DFT results

Within GGA-PBEsol, the (11-20) surface plane of trigonal NiCo2Si6 in P-3m1 (7.5 Å thick layer) is found to have a surface formation energy of 1.9 J m-2.